## GaInCdSe2Te2 (C2, No. 5), -1.2% uniaxial strain along [001]
r2SCAN+SOC results
elastic strain energy: 0.399 meV/atom
σ (uniaxial, tension positive): -0.333 GPa

## HfSn2C3 (P3m1)
GGA-PBEsol results
lowest q = 0 optical phonon frequency ν_opt (minus sign if imaginary): 69.19 cm⁻¹
average high-frequency dielectric constant: 10.83
n∞ (orientational average): 3.291

## GeSi2 (I41/amd), +2% uniaxial strain along [100]
r²SCAN results
remark: doubtful: two programs disagree under PBEsol
c-axis component of the lattice thermal conductivity tensor at 300 K: 46.57 W/m·K

## K2RbH3 (Immm, No. 71)
r2SCAN+D4 results
hole effective mass (harmonic mean over directions): 1.973 mₑ

## BaSrScNbO6 (Cm)
r²SCAN results
remark: without LO-TO splitting
highest Γ-point phonon frequency: 810 cm⁻¹

## AlTiZr2 (Fm-3m, No. 225)
DFT-LDA results
magnetization M: 0.13 μB per atom

## ScBaLiP2 (I-4m2, No. 119)
GGA-PBEsol results
remark: doubtful
ε(0): 23.4

## InTlK2Cl8 (I-4, No. 82)
PET-MAD-S 1.6 (machine-learned potential) results
formation enthalpy: -1.55 eV/atom

## D019 Co3W (P63/mmc, No. 194), +3% biaxial strain in the (10-10) plane, other dimensions held
PBEsol+DMFT results
theoretical band-gap energy: 0.00 eV

## ZrHfSe2Te2 (P-3m1, No. 164)
optB88-vdW results
lowest q = 0 optical phonon frequency ν_opt (minus sign if imaginary): 17.86 cm⁻¹

## BaAuIn3 (I4mm), +1% biaxial strain in the (110) plane
HSE results
theoretical band-gap energy: 0.00 eV

## Ag2CdPbS4 (I-42m)
r²SCAN results
V/N: 25.4 Å³/atom

## Li2RbF3 (I4/mmm, No. 139)
HSE results
theoretical minimum direct band gap: 9.479 eV
hole effective mass (harmonic mean over directions): 2.209 mₑ
arithmetic mean of the Voigt and Reuss shear moduli: 18.39 GPa
modulus of elasticity (Hill average): 48.95 GPa
elastic stiffness constant C11: 74.29 GPa
elastic stiffness constant C12: 70.77 GPa

## InKC2O6 (R-3, No. 148), +1.6% biaxial strain in the (0001) plane
HISS results
theoretical minimum direct band gap: 7.086 eV
elastic strain energy: 2.652 meV/atom
average in-plane stress (tensile positive): 2.088 GPa

## TaMgN2 (R-3m, No. 166)
PET-MAD-S 1.6 (machine-learned potential) results
elastic stiffness constant C44: 112.5 GPa
Voigt-Reuss-Hill Poisson ratio ν_VRH: 0.239
longitudinal sound velocity vl (polycrystalline): 6.652 km/s
transverse wave speed cT in a polycrystalline solid: 3.897 km/s
Debye temperature ΘD from the average sound velocity: 588.7 K

## ordered Sn0.2Si0.8C (Imm2, No. 44)
GGA-PBEsol results
remark: doubtful
average high-frequency dielectric constant: 7.736
average κL at 300 K: 123.8 W/m·K
average lattice thermal conductivity of the isotopically pure crystal at 300 K: 145.9 W/m·K
n∞ (orientational average): 2.781